Calculated properties

ordered AlP0.5Sb0.5 in No. 160, under 2 GPa
functional: GW (G₀W₀@r2SCAN)
calculated minimum direct band gap: 1.404 eV

Ga1 P1 Se2 Te2 in No. 1
functional: DFT-HSE06
calculated minimum direct band gap: 1.984 eV